Calculated properties

Task: estimate the r2SCAN+rVV10 result for the (110) face of Sc2Ti2O7 (Fd-3m, cubic) (remark: a learned potential puts a cut that couldn't be used 0.69 J/m² lower; the crystal distorts in a learned potential).
Answer: ionization energy (IE) calculated with a semilocal XC functional 5.34 eV and electron affinity (semilocal DFT) 2.55 eV

Q: What does r2SCAN+rVV10 give for the (102) face of Cu2BeGeTe4 (I-4, tetragonal) (atoms: as cut)?
A: The ionization energy (IE) calculated with a semilocal XC functional is 4.91 eV and the electron affinity (semilocal DFT) is 4.57 eV.

Q: What does r2SCAN+rVV10 give for the (110) face of Y3Si6N11 (P4bm, tetragonal) (atoms: as cut) (remark: from the mean of two faces 1.8 eV apart)?
A: The ionization energy (IE) calculated with a semilocal XC functional is 5.38 eV and the electron affinity (semilocal DFT) is 1.93 eV.

Q: What does r2SCAN+rVV10 give for the (010) surface of AlSiCN (Pmc21) (remark: about 0.8 eV more on a face of like energy)?
A: The ionization energy (IE) calculated with a semilocal XC functional is 4.10 eV and the electron affinity (semilocal DFT) is 1.86 eV.

Q: What does DFT (r2SCAN) give for the (010) face of orthorhombic distrontium germanide (Pnma, orthorhombic)?
A: The ionization energy (IE) calculated with a semilocal XC functional is 2.84 eV and the electron affinity (semilocal DFT) is 2.16 eV.

Task: estimate the DFT (r2SCAN) result for the (100) surface of two-layer pseudowollastonite (CaSiO3) (C2/c) (against: GaN).
Answer: ionization energy (IE) calculated with a semilocal XC functional 6.30 eV and electron affinity (semilocal DFT) 0.85 eV

Task: estimate the r2SCAN+rVV10 result for the (110) face of CaSn4Te5 (I4/mmm, tetragonal) (against: InP) (remark: about 0.8 eV more on a face of like energy).
Answer: ionization energy (IE) calculated with a semilocal XC functional 3.98 eV and electron affinity (semilocal DFT) 3.58 eV

Q: What does r2SCAN+rVV10 give for the (010) surface of SbS2 (C2/m) (atoms: as cut)?
A: The ionization energy (IE) calculated with a semilocal XC functional is 5.39 eV and the electron affinity (semilocal DFT) is 4.18 eV.

Q: What does r2SCAN+rVV10 give for the (010) face of BiS2 (bismuth disulfide) (C2/m, monoclinic) (atoms: as cut)?
A: The ionization energy (IE) calculated with a semilocal XC functional is 5.17 eV and the electron affinity (semilocal DFT) is 3.91 eV.

Task: estimate the r2SCAN+rVV10 result for the (100) face of LuOI (lutetium oxyiodide) (P4/nmm, tetragonal).
Answer: ionization energy (IE) calculated with a semilocal XC functional 5.64 eV and electron affinity (semilocal DFT) 2.00 eV

Task: estimate the r2SCAN+rVV10 result for the (001) surface of HgP (C2/m).
Answer: ionization energy (IE) calculated with a semilocal XC functional 4.70 eV and electron affinity (semilocal DFT) 4.53 eV

Q: What does r2SCAN+rVV10 give for the (100) face of zircon-type scandium vanadate (I41/amd, tetragonal) (atoms: as cut, against: InP)?
A: The ionization energy (IE) calculated with a semilocal XC functional is 7.91 eV and the electron affinity (semilocal DFT) is 4.89 eV.

Task: estimate the r2SCAN+rVV10 result for the (11-20) surface of MgHfO3 (R-3).
Answer: ionization energy (IE) calculated with a semilocal XC functional 7.90 eV and electron affinity (semilocal DFT) 2.30 eV

Task: estimate the DFT (r2SCAN) result for the (001) surface of PrAsO4 (I41/a) (remark: 4f levels left out).
Answer: ionization energy (IE) calculated with a semilocal XC functional 7.52 eV and electron affinity (semilocal DFT) 2.41 eV

Task: estimate the r2SCAN+rVV10 result for the (-111) face of Cu2ZnSiTe2S2 (P1, triclinic) (remark: from the mean of two faces 1.0 eV apart; a learned potential puts a cut that couldn't be used 0.13 J/m² lower).
Answer: ionization energy (IE) calculated with a semilocal XC functional 5.67 eV and electron affinity (semilocal DFT) 4.12 eV

Q: What does r2SCAN+rVV10 give for the (100) face of YZnAsO (P4/nmm, tetragonal) (against: CdTe)?
A: The ionization energy (IE) calculated with a semilocal XC functional is 4.06 eV and the electron affinity (semilocal DFT) is 2.47 eV.

Q: What does r2SCAN+rVV10 give for the (110) face of MgTe (magnesium telluride) (F-43m, cubic) (atoms: as cut, against: water)?
A: The ionization energy (IE) calculated with a semilocal XC functional is 5.27 eV and the electron affinity (semilocal DFT) is 2.18 eV.

Task: estimate the r2SCAN+rVV10 result for the (010) face of Mg2HgTe3 (Imm2, orthorhombic).
Answer: ionization energy (IE) calculated with a semilocal XC functional 5.73 eV and electron affinity (semilocal DFT) 4.05 eV

Task: estimate the DFT (r2SCAN) result for the (01-12) face of Ba3SeO6 (R-3, rhombohedral) (remark: from the mean of two faces 0.4 eV apart).
Answer: ionization energy (IE) calculated with a semilocal XC functional 4.42 eV and electron affinity (semilocal DFT) 0.79 eV

Task: estimate the r2SCAN+rVV10 result for the (02-21) face of Rb2Cd3SnP4 (P-3m1, trigonal).
Answer: ionization energy (IE) calculated with a semilocal XC functional 3.59 eV and electron affinity (semilocal DFT) 3.00 eV

Task: estimate the r2SCAN+rVV10 result for the (10-12) face of KHg(NO3)Cl2 (P63/mmc, hexagonal) (atoms: as cut).
Answer: ionization energy (IE) calculated with a semilocal XC functional 7.54 eV and electron affinity (semilocal DFT) 3.69 eV

Q: What does r2SCAN+rVV10 give for the (010) face of ScAl3N4 (Pm, monoclinic)?
A: The ionization energy (IE) calculated with a semilocal XC functional is 5.29 eV and the electron affinity (semilocal DFT) is 1.16 eV.

Task: estimate the DFT (r2SCAN) result for the (0001) surface of Ba4Nb2O9 (P63/m).
Answer: ionization energy (IE) calculated with a semilocal XC functional 3.47 eV and electron affinity (semilocal DFT) -0.65 eV

Task: estimate the DFT (r2SCAN) result for the (010) surface of SrZrO3 (Pnma) (remark: from the mean of two faces 1.6 eV apart; about 1.6 eV more on a face of like energy).
Answer: ionization energy (IE) calculated with a semilocal XC functional 5.18 eV and electron affinity (semilocal DFT) 0.90 eV

Q: What does r2SCAN+rVV10 give for the (110) face of orthorhombic calcium bismuth tantalate (against: CdTe)?
A: The ionization energy (IE) calculated with a semilocal XC functional is 6.65 eV and the electron affinity (semilocal DFT) is 3.23 eV.

Q: What does r2SCAN+rVV10 give for the (001) face of GaSiO3 (P43212, tetragonal)?
A: The ionization energy (IE) calculated with a semilocal XC functional is 6.02 eV and the electron affinity (semilocal DFT) is 2.34 eV.

Task: estimate the r2SCAN+rVV10 result for the (100) face of LaWBO6 (P21, monoclinic).
Answer: ionization energy (IE) calculated with a semilocal XC functional 8.48 eV and electron affinity (semilocal DFT) 4.11 eV

Q: What does r2SCAN+rVV10 give for the (100) face of Cu2ZnGeTe2S2 (C2, monoclinic)?
A: The ionization energy (IE) calculated with a semilocal XC functional is 4.58 eV and the electron affinity (semilocal DFT) is 4.32 eV.

Task: estimate the DFT (r2SCAN) result for the (100) face of Pr2O2Te (praseodymium oxytelluride) (I4/mmm, tetragonal) (remark: 4f levels left out).
Answer: ionization energy (IE) calculated with a semilocal XC functional 3.83 eV and electron affinity (semilocal DFT) 1.78 eV

Task: estimate the r2SCAN+rVV10 result for the (001) face of Sc3InS6 (I41/amd, tetragonal).
Answer: ionization energy (IE) calculated with a semilocal XC functional 6.20 eV and electron affinity (semilocal DFT) 4.95 eV

Task: estimate the r2SCAN+rVV10 result for the (010) surface of AgCdAlTe3 (Cc).
Answer: ionization energy (IE) calculated with a semilocal XC functional 5.21 eV and electron affinity (semilocal DFT) 3.79 eV

Q: What does r2SCAN+rVV10 give for the (100) face of AsPO4 (Pnma, orthorhombic)?
A: The ionization energy (IE) calculated with a semilocal XC functional is 9.66 eV and the electron affinity (semilocal DFT) is 4.23 eV.